First-principles data

BeCu (Pm-3m), in tension along [111], other stresses relaxed | RPBE | true axial stress σt under 1% tensile strain: 2.63 GPa | true axial stress σt under 2.5% tensile strain: 6.17 GPa | true axial stress σt under 5% tensile strain: 11.0 GPa | true axial stress σt under 7.5% tensile strain: 14.7 GPa | true axial stress σt under 10% tensile strain: 17.6 GPa
GaN (P63mc), Se on N's site at the threading mixed (a+c) dislocation, Burgers vector 1/3⟨11-23⟩, line along [0001], glide plane (1-100), lowest core structure found, one defect per 10.4 Å of line | r2SCAN (remark: this method missed its lab check in Si; may not be converged with the cell's size; the clean core glided as it trapped holes) | defect–dislocation binding energy at EF = EV + 0.5 eV, positive for attraction: 2.62 eV | defect–dislocation binding energy at EF = EV + 1.99 eV, positive for attraction: 3.80 eV
Ir(EtCp)(cod) adsorbed on Ir(211) precovered with 5.5 H per nm², 1.82 nm² cell, cod: 1,5-cyclooctadiene | RPBE//rev-vdW-DF2 (remark: the same calculation in rev-vdW-DF2 missed its lab check on clean surfaces; an adsorbate's ring lies on the surface, and has nearly left its metal) | binding energy to the surface (negative if bound): 0.87 eV | weakening of adsorption relative to the clean surface (positive if weaker): 1.48 eV
CF4 adsorbate on a bare β-Si3N4(0001) slab, coverage 0.67 per nm², intact | r2SCAN+rVV10 (remark: the surface is metastable, as it has a lower form; at best metastable, as a reacted form is lower in r2SCAN+rVV10) | net atoms-in-molecules (Bader) charge on the adsorbate: -0.03 e | vacuum level shift upon adsorption: -0.53 eV
zinc(II) oxide (ZnO), vacant Zn site adjacent to N at the O position, net spin 0 μB at charge +3 and 1 μB at charge +2, in a metastable form at charge +2 | DD-r2SCAN (remark: it has rearranged away from the named sites; the same atoms are lower as another defect; one charge is never the lowest (negative U); from an extrapolated curve; such barriers missed their lab check, and real ones can be far lower) | Eb,n (classical, CC diagram, q = +3 before capture): 0.00 eV | Marcus barrier for conduction-band electron capture by the +3 charge state: 0.01 eV | nonradiative hole capture barrier in the Marcus approximation, charge state +2 before capture: 0.00 eV
Al2O3 on GaN(0001), O vacancy with added 2 H (charge +4; 1.7 Å into the amorphous Al2O3 from the interface at the Ga face (0001) of GaN; nearest its centre are O at 1.0 Å, Al at 1.4 Å and H at 2.0 Å) in a stack | PBEsol on HSE06 geometries (remark: atoms' shifts narrowly missed their lab check; one small model of the interface; the glass has partly ordered; includes a wider rearrangement of the stack; the passivant doesn't stay bonded at the defect) | defect-induced initial-state ΔEB(O 1s) for one atom at a distance of 4.3 Å from the defect center: 1.19 eV
gas-phase protolysis Ni(CH2CHCH2)Cp + CH3CH(CH3)OH → Ni(CH3CH(CH3)O)Cp + CH3CHCH2 | transition-state theory with Eckart tunneling on PBE0-D3(BJ)//ωB97X-D3(BJ) (remark: the same calculation in ωB97M-V missed its lab check on rates; needs a change of spin, so may be far slower; another path, which needs no crossing of spins, may set the rate) | log₁₀ k∞ at 100 °C (triplet PES, k∞ in cm³ molec⁻¹ s⁻¹): -20.7 | log₁₀ k∞ at 200 °C (triplet PES, k∞ in cm³ molec⁻¹ s⁻¹): -19.5 | log₁₀ k∞ at 300 °C (triplet PES, k∞ in cm³ molec⁻¹ s⁻¹): -18.6 | log₁₀ k∞ at 400 °C (triplet PES, k∞ in cm³ molec⁻¹ s⁻¹): -18.0
Si(110)–SiO2 interface, Si atom (bonded to 1 O at 1.72 Å, 1 H at 1.73 Å and 3 Si at 2.32 to 2.36 Å; bonded to the added H; 1.2 Å into the Si from the interface) at interstitial H (charge -1; 2.6 Å into the Si from the interface) in a stack | HSE06 ΔSCF (remark: atoms' shifts narrowly missed their lab check; one small model of the interface; the frozen core made Si's shifts 12% too large in test molecules) | Si 2p core-level shift relative to the same atom in the defect-free structure: -1.09 eV